Computed values

Compound & Space group & Case & Functional & Remark & Density of states within about 0.4 eV of the Fermi level [states/eV per atom] \\
\hline
ZrInSeS & R3m, no. 160 & W replacing Zr, site fraction 1/7 & rev-vdW-DF2 & doubtful: the cells may differ in a second way, such as a distortion that only some of them made, so their differences needn't come from the stated change & 0.399 \\
HfZrTa2Sn2 & Fmm2, no. 42 & - & optPBE-vdW & - & 0.602 \\